Relaxed structures from a DFT study of these cases:
- an As dangling bond (backed by three Ga) with added Cl near the interface of HfO2 on GaAs(110)
- an As dangling bond (backed by three Ga) near the interface of HfO2 on GaAs(110)

They can include metastable forms and reference structures, such as a clean host or a free molecule. Learned potentials proposed many of the starting structures, and made any amorphous part.

A periodic cell (As48ClGa48H3Hf39O78), relaxed in r2SCAN:
217
Lattice="11.3358 0 0 0 12.0234 0 -0.0142 0.5917 27.5038" pbc="T T T"
As 7.105 0.105 0.032
Ga 8.227 2.284 0.111
As 1.274 0.147 0.292
As 6.918 4.39 0.289
Ga 2.859 2.068 0.439
As 1.3 4.012 0.446
Ga 2.632 10.162 0.551
Ga 8.85 10.477 0.583
Ga 8.58 6.12 0.652
As 1.267 8.089 0.715
As 7.516 8.353 0.741
Ga 2.563 6.019 0.805
Ga 5.877 0.207 2.211
As 9.825 2.183 2.215
As 4.292 10.285 2.346
Ga 0.087 0.284 2.413
As 4.324 2.134 2.422
Ga 5.687 4.185 2.413
Ga 5.594 8.249 2.395
Ga 0 4.066 2.484
As 4.296 6.19 2.475
As 9.999 6.134 2.604
Ga 11.295 8.204 2.719
As 10.063 10.293 2.652
Ga 8.53 2.165 4.317
As 1.471 0.241 4.445
As 7.09 0.181 4.367
As 1.493 4.158 4.426
As 7.092 4.156 4.427
As 7.137 8.21 4.364
Ga 2.884 10.256 4.404
Ga 2.963 2.178 4.462
Ga 2.876 6.194 4.494
Ga 8.49 6.153 4.506
Ga 8.52 10.249 4.521
As 1.5 8.217 4.572
As 9.942 2.194 6.347
Ga 5.709 0.185 6.39
Ga 0.043 4.186 6.403
Ga 5.69 8.218 6.407
As 4.275 10.22 6.422
Ga 0.037 0.204 6.456
As 4.302 2.182 6.493
Ga 5.709 4.18 6.458
As 4.306 6.192 6.477
As 9.95 6.195 6.468
Ga 0.034 8.205 6.537
As 9.962 10.21 6.503
Ga 8.532 2.193 8.366
As 1.474 4.203 8.385
As 7.112 8.215 8.421
Ga 2.853 10.22 8.446
As 7.133 12.196 8.378
As 1.426 0.19 8.489
Ga 2.858 2.178 8.479
As 7.111 4.191 8.46
Ga 2.886 6.207 8.494
Ga 8.526 6.199 8.464
As 1.461 8.194 8.517
Ga 8.56 10.2 8.511
As 9.992 2.214 10.34
Ga 0.077 4.213 10.371
Ga 5.642 4.187 10.448
Ga 5.658 8.245 10.421
Ga 5.687 12.203 10.352
As 4.249 2.166 10.49
As 4.275 6.219 10.517
As 9.943 6.186 10.456
Ga 0.066 8.154 10.54
As 4.214 10.229 10.466
As 10.008 10.171 10.515
Ga 0.036 12.217 10.547
As 7.286 12.198 12.216
Ga 8.506 2.29 12.257
As 1.529 4.185 12.335
As 7.037 4.203 12.443
Ga 8.392 6.223 12.361
As 7.034 8.241 12.425
Ga 8.577 10.135 12.502
Ga 2.749 10.219 12.499
Ga 2.913 2.143 12.589
As 1.463 8.126 12.575
As 1.373 12.239 12.644
Ga 2.98 6.158 12.651
Ga 5.679 12.12 13.942
As 10.024 2.349 14.206
Ga 11.326 4.512 14.153
As 9.666 6.25 14.415
Ga 11.178 8.202 14.423
As 4.171 10.238 14.409
Ga 5.691 4.176 14.53
Ga 5.66 8.252 14.489
As 4.343 2.078 14.57
Ga 11.121 12.235 14.634
As 4.301 6.2 14.745
As 9.792 10.198 14.681
H 8.971 2.408 15.294
O 1.17 5.082 15.419
O 6.497 11.705 15.598
H 6.64 8.469 15.683
O 7.011 4.141 15.96
O 0.399 8.029 16.317
O 0.069 0.73 16.516
Hf 4.359 11.944 16.622
Hf 8.315 5.635 16.744
Hf 1.556 6.268 16.837
O 8.65 7.907 17.221
O 9.048 3.832 17.311
Hf 10.233 9.075 17.338
O 6.515 6.317 17.444
Hf 7.22 11.624 17.395
O 3.071 1.208 17.467
O 5.841 1.21 17.477
O 2.728 10.768 17.485
Hf 6.913 2.882 17.628
O 3.23 7.501 17.641
O 8.519 1.323 17.71
Hf 10.378 2.349 17.659
O 2.882 4.931 17.713
O 5.365 10.52 17.759
O 8.963 10.661 17.82
O 5.085 3.803 17.864
O 0.217 5.532 18.041
Hf 4.628 5.956 18.041
Hf 1.285 12.204 18.06
O 1.07 2.481 18.204
Hf 3.199 3.035 18.389
Hf 3.702 9.309 18.488
O 8.714 5.968 18.744
O 0.057 10.437 18.673
Hf 7.412 7.583 18.948
O 10.643 7.948 19.047
O 10.803 0.946 19.139
O 5.272 7.784 19.251
O 7.236 11.779 19.502
Hf 10.544 5.943 19.645
Hf 9.315 11.707 19.606
O 7.143 3.238 19.664
O 10.406 3.463 19.674
O 2.151 9.089 19.866
O 7.704 9.269 19.935
O 1.924 0.688 19.983
O 4.335 2.16 20.04
O 4.884 5.25 20.005
O 2.241 3.758 20.056
O 4.218 10.361 20.227
Hf 0.709 2.417 20.445
Hf 0.163 9.17 20.376
Hf 6.28 10.474 20.69
O 7.225 6.775 20.809
Hf 8.766 3.391 20.935
O 8.91 1.253 20.98
Hf 5.513 3.471 20.977
O 0.669 6.385 21.04
O 10.124 10.618 21.093
Hf 3.482 0.602 21.241
O 9.405 5.281 21.225
Hf 5.251 6.823 21.297
O 3.275 7.075 21.458
Hf 2.262 5.169 21.564
O 5.415 12.119 21.613
O 10.059 8.049 21.663
Hf 3.123 9.175 21.758
O 5.289 8.833 21.931
O 0.135 1.285 22.088
O 0.875 3.704 22.117
O 7.204 4.328 22.127
O 1.133 8.924 22.234
O 4.094 4.284 22.263
O 7.529 10.874 22.375
O 3.005 11.08 22.546
O 2.876 1.881 22.577
Hf 8.168 6.246 22.575
O 5.906 2.32 22.721
Hf 9.182 9.572 22.726
Hf 9.638 0.885 22.878
O 9.303 2.988 22.863
Hf 0.195 7.256 23.059
O 5.864 6.503 23.213
O 7.725 8.226 23.208
O 1.768 5.896 23.389
Hf 6.224 12.29 23.415
O 9.98 6.06 23.614
Hf 0.917 2.418 23.746
O 10.025 11.139 23.818
O 3.485 8.845 23.934
Hf 4.196 3.031 23.977
Hf 7.58 3.183 24.018
Hf 5.834 8.65 23.998
O 7.888 1.141 24.069
O 10.238 8.602 24.165
O 5.418 10.62 24.214
O 4.555 0.96 24.508
O 7.801 5.325 24.491
Hf 3.387 11.362 24.542
O 10.685 1.458 24.62
O 1.705 12.465 24.652
O 3.973 5.021 24.805
O 2.393 3.203 24.851
O 0.153 4.224 24.895
O 5.901 3.524 25.031
Hf 5.778 5.673 25.195
O 0.845 7.29 25.169
Hf 1.996 5.242 25.292
O 0.955 9.873 25.317
Hf 9.796 5.102 25.375
Hf 11.311 11.691 25.395
O 5.429 7.568 25.581
Hf 2.546 8.52 25.659
O 8.807 3.377 25.797
Cl 7.607 9.366 25.861
Hf 10.697 8.617 26.069
O 3.399 10.307 26.313
O 3.022 6.734 26.441
O 9.759 6.783 26.591
O 10.146 10.52 26.72
H 3.91 2.677 26.799

A periodic cell (As48ClGa48H3Hf39O78), relaxed in r2SCAN:
217
Lattice="11.3358 0 0 0 12.0234 0 -0.0142 0.5917 27.5038" pbc="T T T"
As 7.082 0.108 0.045
Ga 8.228 2.269 0.104
As 1.294 0.117 0.32
As 6.915 4.353 0.299
Ga 2.87 2.039 0.453
As 1.373 4.03 0.462
Ga 8.73 10.346 0.478
Ga 8.522 6.142 0.609
Ga 2.675 10.139 0.563
As 1.302 8.076 0.729
As 7.414 8.282 0.726
Ga 2.645 6.037 0.8
Ga 5.877 0.177 2.223
As 9.833 2.166 2.205
Ga 0.04 0.223 2.395
As 4.327 2.115 2.441
Ga 11.331 4.065 2.446
Ga 5.69 4.168 2.421
As 4.331 10.236 2.374
As 4.338 6.197 2.514
Ga 5.717 8.221 2.467
As 9.966 6.134 2.586
As 9.985 10.225 2.605
Ga 11.285 8.178 2.699
Ga 8.539 2.15 4.312
As 1.444 0.199 4.439
As 7.097 0.167 4.378
Ga 2.927 2.152 4.444
As 7.094 4.139 4.438
As 1.469 4.16 4.42
Ga 2.893 10.23 4.401
Ga 8.486 6.139 4.512
Ga 2.877 6.18 4.489
As 7.134 8.19 4.507
Ga 8.515 10.215 4.531
As 1.487 8.206 4.571
Ga 5.698 0.173 6.388
As 9.939 2.181 6.352
Ga 0.038 4.172 6.404
As 4.258 10.212 6.443
Ga 0.038 0.19 6.465
As 4.274 2.171 6.484
Ga 5.694 4.165 6.454
As 4.288 6.183 6.494
As 9.948 6.182 6.479
Ga 0.03 8.19 6.537
Ga 5.674 8.207 6.476
As 9.962 10.203 6.517
Ga 8.524 2.183 8.366
As 1.461 4.193 8.392
As 7.114 12.193 8.384
As 1.417 0.185 8.507
Ga 2.851 2.168 8.484
As 7.095 4.182 8.46
Ga 2.873 6.192 8.501
Ga 8.511 6.189 8.469
As 1.451 8.188 8.527
As 7.101 8.209 8.476
Ga 2.84 10.215 8.459
Ga 8.546 10.195 8.519
As 9.973 2.209 10.345
Ga 0.062 4.203 10.376
Ga 5.676 12.198 10.365
As 4.239 2.163 10.495
Ga 5.633 4.181 10.452
As 4.263 6.215 10.523
As 9.929 6.18 10.459
Ga 0.049 8.149 10.545
Ga 5.644 8.242 10.461
As 4.2 10.226 10.482
As 9.993 10.171 10.524
Ga 0.025 12.214 10.561
As 7.268 12.195 12.232
Ga 8.494 2.284 12.266
As 1.519 4.179 12.331
As 7.025 4.2 12.446
Ga 8.381 6.219 12.368
As 7.023 8.238 12.458
Ga 8.567 10.133 12.519
Ga 2.729 10.214 12.509
Ga 2.905 2.14 12.598
As 1.447 8.122 12.578
Ga 2.966 6.151 12.652
As 1.361 12.239 12.655
Ga 5.66 12.116 13.961
As 10.016 2.345 14.205
Ga 11.321 4.506 14.152
As 9.664 6.245 14.412
Ga 11.167 8.2 14.435
As 4.149 10.233 14.418
Ga 5.68 4.168 14.538
Ga 5.635 8.25 14.513
As 4.326 2.078 14.581
Ga 11.11 12.23 14.65
As 4.285 6.194 14.739
As 9.78 10.196 14.687
H 8.965 2.417 15.291
O 1.174 5.087 15.4
O 6.467 11.678 15.613
H 6.599 8.473 15.719
O 7.008 4.128 15.95
O 0.394 8.028 16.318
O 0.073 0.715 16.517
Hf 8.316 5.626 16.742
Hf 4.362 11.914 16.653
Hf 1.563 6.259 16.833
O 8.654 7.89 17.212
O 9.053 3.825 17.3
O 6.509 6.294 17.438
Hf 10.233 9.059 17.363
Hf 7.237 11.626 17.403
O 3.072 1.186 17.478
O 5.84 1.201 17.482
O 2.722 10.745 17.501
Hf 6.912 2.872 17.622
O 3.221 7.486 17.644
O 8.513 1.323 17.669
Hf 10.379 2.341 17.666
O 2.882 4.917 17.703
O 5.364 10.516 17.801
O 8.978 10.659 17.815
O 5.083 3.791 17.862
O 0.22 5.518 18.024
Hf 4.625 5.941 18.055
Hf 1.282 12.19 18.074
O 1.072 2.465 18.201
Hf 3.2 3.018 18.39
Hf 3.687 9.286 18.517
O 8.727 5.956 18.73
O 0.045 10.428 18.71
Hf 7.402 7.562 18.942
O 10.797 0.93 19.136
O 10.643 7.937 19.062
O 5.262 7.768 19.243
O 7.261 11.785 19.497
Hf 10.555 5.929 19.633
Hf 9.334 11.67 19.628
O 7.146 3.217 19.658
O 10.41 3.443 19.662
O 2.149 9.067 19.889
O 7.686 9.264 19.883
O 1.92 0.686 19.99
O 4.326 2.148 20.041
O 4.879 5.233 20.008
O 2.24 3.755 20.05
O 4.197 10.366 20.25
Hf 0.158 9.15 20.417
Hf 0.716 2.413 20.452
Hf 6.275 10.47 20.663
O 7.223 6.727 20.779
Hf 8.77 3.366 20.927
O 8.935 1.24 20.986
Hf 5.513 3.452 20.974
O 0.675 6.374 21.035
O 10.117 10.595 21.128
O 9.424 5.254 21.203
Hf 3.478 0.574 21.254
Hf 5.261 6.812 21.311
O 3.284 7.061 21.446
Hf 2.278 5.165 21.559
O 5.42 12.127 21.602
O 10.081 8.054 21.693
Hf 3.141 9.162 21.788
O 5.316 8.82 21.903
O 0.16 1.292 22.103
O 0.896 3.698 22.122
O 7.211 4.305 22.114
O 4.107 4.274 22.265
O 1.155 8.903 22.257
O 7.519 10.853 22.323
O 2.906 1.864 22.6
Hf 8.193 6.204 22.55
O 2.969 11.071 22.568
O 5.923 2.306 22.731
Hf 9.175 9.569 22.803
Hf 9.668 0.888 22.887
O 9.318 2.992 22.861
Hf 0.212 7.239 23.065
O 7.756 8.139 23.102
O 5.857 6.5 23.222
O 1.786 5.881 23.388
Hf 6.239 12.261 23.407
O 10.004 6.028 23.603
Hf 0.934 2.427 23.767
O 10.135 11.153 23.793
O 3.517 8.739 23.93
Hf 4.223 3.039 23.985
Hf 7.585 3.165 24.011
Hf 5.942 8.687 23.973
O 7.908 1.129 24.055
O 5.291 10.62 24.089
O 10.287 8.567 24.184
O 4.59 0.977 24.54
O 7.819 5.31 24.477
O 10.691 1.475 24.642
Hf 3.39 11.413 24.554
O 1.7 12.507 24.674
O 4.004 5.045 24.807
O 2.421 3.222 24.859
O 0.181 4.231 24.928
O 5.923 3.539 25.037
Hf 5.816 5.704 25.187
O 0.891 7.272 25.193
Cl 7.773 9.95 25.224
Hf 2.036 5.262 25.295
O 0.981 9.882 25.332
Hf 9.806 5.094 25.37
Hf 11.321 11.697 25.403
O 5.724 7.63 25.608
Hf 2.577 8.534 25.642
O 8.816 3.37 25.806
Hf 10.742 8.6 26.082
O 3.425 10.32 26.308
O 3.128 6.773 26.443
O 9.76 6.78 26.584
O 10.157 10.486 26.729
H 3.922 2.627 26.817

A periodic cell (As48ClGa48H3Hf39O78), relaxed in r2SCAN:
217
Lattice="11.3358 0 0 0 12.0234 0 -0.0142 0.5917 27.5038" pbc="T T T"
As 7.052 0.264 0.018
Ga 8.21 2.347 0.125
As 1.262 0.117 0.306
As 6.88 4.42 0.303
As 6.53 9.055 0.321
As 1.376 4 0.446
Ga 2.873 2.031 0.459
Ga 8.603 10.462 0.516
Ga 8.792 5.807 0.606
Ga 2.657 10.157 0.571
As 1.302 8.066 0.722
Ga 2.632 6.01 0.811
Ga 5.862 0.232 2.217
As 9.826 2.209 2.204
As 4.346 10.254 2.344
Ga 0.016 0.24 2.387
As 4.314 2.135 2.447
Ga 0.022 4.083 2.462
Ga 5.67 4.188 2.453
As 4.326 6.215 2.515
Ga 5.768 8.194 2.457
As 9.935 10.269 2.542
As 10 6.181 2.615
Ga 11.284 8.264 2.684
Ga 8.534 2.162 4.316
As 1.442 0.217 4.415
As 7.097 0.175 4.364
As 7.096 4.149 4.443
As 1.478 4.168 4.426
Ga 2.895 10.249 4.404
Ga 2.924 2.169 4.46
Ga 2.869 6.202 4.494
Ga 8.473 6.158 4.53
As 7.124 8.198 4.482
Ga 8.512 10.226 4.512
As 1.479 8.227 4.556
As 9.945 2.186 6.347
Ga 5.705 0.186 6.382
Ga 0.04 4.182 6.41
As 4.273 10.218 6.431
Ga 0.04 0.192 6.453
As 4.282 2.175 6.486
Ga 5.687 4.179 6.46
As 4.287 6.195 6.493
As 9.955 6.189 6.473
Ga 0.03 8.208 6.537
Ga 5.687 8.21 6.467
As 9.957 10.21 6.494
Ga 8.527 2.189 8.361
As 1.471 4.195 8.393
Ga 2.848 10.219 8.449
As 7.126 12.194 8.375
As 1.422 0.186 8.492
Ga 2.855 2.172 8.483
As 7.102 4.188 8.457
Ga 2.878 6.2 8.508
Ga 8.519 6.197 8.467
As 1.458 8.192 8.518
As 7.105 8.213 8.469
Ga 8.554 10.197 8.507
As 9.985 2.21 10.34
Ga 0.071 4.207 10.374
Ga 5.639 4.184 10.448
Ga 5.685 12.198 10.351
As 4.249 2.162 10.492
As 4.272 6.215 10.531
As 9.94 6.181 10.458
Ga 0.061 8.151 10.538
Ga 5.658 8.241 10.455
As 4.211 10.224 10.471
As 10.003 10.168 10.515
Ga 0.031 12.214 10.545
As 7.282 12.193 12.218
Ga 8.504 2.284 12.257
As 1.529 4.178 12.337
As 7.038 4.199 12.441
Ga 8.391 6.221 12.364
As 7.032 8.238 12.457
Ga 8.575 10.131 12.503
Ga 2.745 10.215 12.497
Ga 2.913 2.138 12.589
As 1.461 8.121 12.577
As 1.371 12.237 12.642
Ga 2.977 6.151 12.662
Ga 5.673 12.112 13.94
As 10.023 2.341 14.207
Ga 11.326 4.503 14.152
As 9.672 6.245 14.413
Ga 11.177 8.202 14.422
As 4.16 10.234 14.413
Ga 5.696 4.167 14.524
Ga 5.657 8.254 14.513
As 4.341 2.073 14.573
Ga 11.124 12.228 14.628
As 9.791 10.196 14.684
As 4.309 6.191 14.759
H 8.97 2.399 15.294
O 1.17 5.072 15.417
O 6.488 11.691 15.599
H 6.609 8.486 15.727
O 7.022 4.133 15.952
O 0.398 8.029 16.321
O 0.072 0.722 16.514
Hf 4.365 11.938 16.622
Hf 8.325 5.625 16.734
Hf 1.553 6.264 16.83
O 8.655 7.904 17.211
O 9.063 3.832 17.307
Hf 10.233 9.075 17.337
O 6.521 6.311 17.425
Hf 7.233 11.626 17.387
O 3.072 1.197 17.469
O 5.845 1.205 17.472
O 2.722 10.759 17.477
Hf 10.381 2.339 17.645
Hf 6.918 2.877 17.616
O 3.225 7.499 17.627
O 8.518 1.326 17.677
O 2.877 4.928 17.71
O 5.084 3.794 17.845
O 5.367 10.522 17.779
O 8.978 10.672 17.818
O 0.213 5.534 18.035
Hf 4.628 5.952 18.003
Hf 1.285 12.196 18.058
O 1.07 2.473 18.199
Hf 3.199 3.03 18.379
Hf 3.692 9.304 18.476
O 8.706 5.962 18.74
O 0.058 10.428 18.686
Hf 7.412 7.579 18.924
O 10.796 0.942 19.133
O 10.617 7.943 19.06
O 5.267 7.772 19.23
O 7.246 11.807 19.494
Hf 10.538 5.932 19.64
Hf 9.318 11.699 19.619
O 7.156 3.227 19.653
O 10.411 3.467 19.68
O 2.139 9.072 19.861
O 7.687 9.289 19.87
O 1.922 0.68 19.981
O 4.337 2.15 20.032
O 2.243 3.753 20.047
O 4.913 5.238 19.974
O 4.191 10.378 20.215
Hf 0.712 2.411 20.44
Hf 0.147 9.159 20.381
Hf 6.269 10.482 20.64
O 7.24 6.833 20.824
Hf 8.77 3.392 20.938
O 8.928 1.256 20.992
Hf 5.523 3.461 20.957
O 0.659 6.383 21.041
O 10.118 10.603 21.102
Hf 3.49 0.584 21.225
O 9.391 5.286 21.216
Hf 5.247 6.804 21.257
O 3.276 7.067 21.455
Hf 2.252 5.16 21.561
O 5.424 12.114 21.602
O 10.029 8.042 21.7
Hf 3.107 9.169 21.74
O 5.272 8.832 21.881
O 0.16 1.268 22.086
O 0.902 3.675 22.121
O 7.207 4.338 22.11
O 4.1 4.276 22.236
O 1.122 8.926 22.237
O 7.519 10.842 22.334
O 2.9 1.853 22.585
Hf 8.173 6.265 22.574
O 3.04 11.068 22.551
O 5.933 2.316 22.706
Hf 9.177 9.569 22.762
Hf 9.671 0.894 22.886
O 9.315 3.002 22.875
Hf 0.199 7.25 23.077
O 5.867 6.499 23.174
O 7.713 8.264 23.342
O 1.768 5.878 23.384
Hf 6.255 12.269 23.396
O 10.003 6.031 23.581
Hf 0.978 2.369 23.753
O 10.008 11.132 23.823
Hf 5.769 8.655 23.92
O 3.492 8.855 23.928
O 7.902 1.131 24.049
Hf 4.227 3.037 23.956
Hf 7.569 3.174 24.003
O 10.216 8.57 24.217
O 5.526 10.607 24.297
O 4.594 0.957 24.488
O 7.809 5.319 24.471
Hf 3.411 11.384 24.545
O 10.715 1.439 24.62
O 1.704 12.413 24.671
O 4 5.047 24.773
O 2.453 3.183 24.86
O 0.228 4.148 24.862
O 5.907 3.54 25.027
O 0.886 7.29 25.148
Hf 5.81 5.699 25.169
Hf 9.857 4.982 25.294
Hf 2.04 5.236 25.29
O 0.891 9.848 25.379
Hf 11.27 11.656 25.441
O 5.513 7.612 25.54
Hf 2.533 8.529 25.664
O 8.794 3.338 25.785
Hf 10.688 8.561 26.12
O 3.362 10.333 26.294
O 3.07 6.755 26.431
O 10.064 6.457 26.641
Cl 8.064 8.236 26.663
O 10.005 10.479 26.672
H 3.924 2.591 26.821

A periodic cell (As48ClGa48H3Hf39O78, charge -2), relaxed in r2SCAN:
217
Lattice="11.3358 0 0 0 12.0234 0 -0.0142 0.5917 27.5038" pbc="T T T"
As 7.086 0.094 0.063
Ga 8.182 2.275 0.131
As 1.302 0.115 0.325
As 6.93 4.406 0.3
As 7.121 8.29 0.385
Ga 2.867 2.057 0.467
As 1.372 4.049 0.475
Ga 2.714 10.154 0.577
Ga 8.624 10.206 0.555
Ga 8.45 6.308 0.661
As 1.33 8.089 0.736
Ga 2.67 6.043 0.829
Ga 5.865 0.179 2.22
As 9.845 2.177 2.211
Ga 0.041 0.221 2.408
As 4.337 2.125 2.444
Ga 5.679 4.195 2.409
Ga 5.855 8.235 2.427
As 4.365 10.209 2.387
Ga 11.325 4.095 2.472
As 4.369 6.242 2.529
As 9.974 6.145 2.557
As 9.988 10.246 2.579
Ga 11.281 8.2 2.71
Ga 8.541 2.158 4.309
As 1.466 0.207 4.439
As 7.111 0.165 4.377
As 1.493 4.16 4.425
As 7.112 4.157 4.425
Ga 2.911 10.234 4.393
Ga 2.942 2.164 4.452
Ga 2.896 6.19 4.49
Ga 8.512 6.168 4.504
As 7.135 8.198 4.519
Ga 8.534 10.213 4.522
As 1.502 8.208 4.569
Ga 5.72 0.172 6.386
As 9.956 2.182 6.352
Ga 0.058 4.176 6.405
Ga 5.717 4.173 6.444
As 4.282 10.207 6.442
Ga 0.054 0.19 6.458
As 4.304 2.17 6.487
As 4.31 6.185 6.501
As 9.967 6.18 6.479
Ga 0.049 8.194 6.537
Ga 5.71 8.206 6.486
As 9.978 10.203 6.513
Ga 8.542 2.182 8.362
As 1.484 4.187 8.398
As 7.139 12.184 8.388
As 1.438 0.182 8.504
Ga 2.876 2.166 8.479
As 7.117 4.18 8.46
Ga 2.897 6.191 8.505
Ga 8.537 6.189 8.468
As 1.473 8.183 8.529
As 7.121 8.205 8.495
Ga 2.865 10.212 8.453
Ga 8.572 10.189 8.515
As 9.995 2.2 10.348
Ga 0.084 4.197 10.376
Ga 5.656 4.177 10.449
Ga 5.7 12.19 10.362
As 4.263 2.154 10.496
As 4.284 6.207 10.536
As 9.951 6.172 10.467
Ga 0.075 8.142 10.546
Ga 5.674 8.234 10.473
As 4.222 10.216 10.484
As 10.016 10.161 10.529
Ga 0.047 12.207 10.554
As 7.287 12.185 12.24
Ga 8.516 2.275 12.266
As 1.541 4.168 12.338
As 7.047 4.189 12.449
Ga 8.403 6.211 12.372
As 7.044 8.231 12.478
Ga 8.589 10.125 12.517
Ga 2.752 10.204 12.506
Ga 2.928 2.129 12.593
As 1.467 8.11 12.589
Ga 2.991 6.142 12.663
As 1.381 12.229 12.656
Ga 5.671 12.102 13.961
As 10.037 2.334 14.211
Ga 0.005 4.495 14.155
As 9.682 6.23 14.421
Ga 11.182 8.191 14.439
As 4.161 10.221 14.424
Ga 5.699 4.155 14.533
Ga 5.657 8.241 14.526
As 4.341 2.065 14.584
Ga 11.133 12.219 14.648
As 9.8 10.188 14.694
As 4.311 6.178 14.759
H 8.987 2.406 15.298
O 1.191 5.075 15.408
O 6.479 11.665 15.613
H 6.6 8.472 15.747
O 7.022 4.112 15.951
O 0.395 8.02 16.331
O 0.076 0.703 16.522
Hf 8.324 5.615 16.744
Hf 4.359 11.908 16.656
Hf 1.553 6.251 16.845
O 8.653 7.882 17.208
O 9.062 3.819 17.305
O 6.51 6.277 17.427
Hf 10.23 9.056 17.367
Hf 7.24 11.619 17.401
O 3.064 1.177 17.481
O 5.834 1.192 17.477
O 2.717 10.735 17.498
Hf 6.902 2.865 17.623
O 3.206 7.478 17.633
O 8.502 1.322 17.651
Hf 10.376 2.33 17.669
O 2.865 4.913 17.725
O 5.066 3.777 17.834
O 5.359 10.515 17.81
O 8.983 10.663 17.823
O 0.198 5.511 18.023
Hf 4.619 5.93 18.035
Hf 1.274 12.173 18.082
O 1.062 2.459 18.204
Hf 3.188 3.009 18.402
Hf 3.672 9.273 18.519
O 8.713 5.946 18.732
O 0.058 10.407 18.703
Hf 7.386 7.554 18.932
O 10.781 0.915 19.136
O 10.617 7.926 19.069
O 5.247 7.753 19.217
O 7.246 11.805 19.488
Hf 10.54 5.918 19.641
O 7.134 3.207 19.655
O 10.4 3.438 19.669
Hf 9.311 11.67 19.65
O 7.657 9.275 19.834
O 2.137 9.042 19.882
O 1.905 0.685 19.99
O 4.315 2.144 20.032
O 4.898 5.215 19.983
O 2.225 3.75 20.061
O 4.17 10.367 20.244
Hf 0.145 9.13 20.424
Hf 0.703 2.409 20.467
Hf 6.253 10.477 20.637
O 7.217 6.745 20.777
Hf 8.756 3.367 20.937
O 8.927 1.243 20.988
Hf 5.503 3.434 20.987
O 0.656 6.379 21.031
O 10.113 10.58 21.12
O 9.408 5.256 21.209
Hf 3.459 0.567 21.262
Hf 5.246 6.785 21.299
O 3.271 7.045 21.432
Hf 2.248 5.167 21.573
O 5.398 12.121 21.603
O 10.061 8.054 21.713
Hf 3.124 9.155 21.792
O 5.302 8.804 21.866
O 0.143 1.298 22.113
O 0.866 3.699 22.127
O 7.198 4.299 22.112
O 4.095 4.279 22.251
O 1.138 8.891 22.25
O 7.517 10.864 22.252
O 2.906 11.071 22.549
O 2.892 1.87 22.589
Hf 8.171 6.211 22.561
O 5.899 2.295 22.728
Hf 9.163 9.578 22.821
Hf 9.65 0.893 22.901
O 9.308 2.999 22.864
Hf 0.188 7.248 23.097
O 7.745 8.142 23.12
O 5.861 6.482 23.191
O 1.753 5.875 23.393
Hf 6.221 12.237 23.418
O 9.979 6.035 23.62
Hf 0.89 2.439 23.793
O 10.148 11.16 23.774
O 3.474 8.711 23.897
Hf 5.908 8.696 23.928
O 7.89 1.138 24.039
Hf 4.201 3.038 23.983
Hf 7.578 3.168 24.032
O 5.195 10.608 24
O 10.272 8.584 24.214
O 4.566 0.969 24.534
O 7.792 5.324 24.483
Hf 3.333 11.423 24.549
O 10.655 1.474 24.659
O 1.663 12.538 24.664
O 2.395 3.232 24.849
O 3.984 5.044 24.795
O 5.9 3.54 25.024
O 0.148 4.247 24.952
Cl 7.699 10.151 25.059
Hf 5.79 5.706 25.201
O 0.905 7.288 25.19
Hf 2.017 5.269 25.317
O 1.005 9.908 25.324
Hf 9.768 5.117 25.406
Hf 11.296 11.681 25.427
O 5.62 7.638 25.527
Hf 2.598 8.536 25.655
O 8.784 3.377 25.8
Hf 10.756 8.593 26.124
O 3.44 10.333 26.289
O 3.123 6.764 26.448
O 9.753 6.809 26.585
O 10.124 10.451 26.702
H 3.9 2.659 26.809
